crystal	space group	method	average bond length from Sn to its 9 closest atoms [Å]
zirconium tin germanide (Zr₄SnGe)	No. 74	r2SCAN	2.963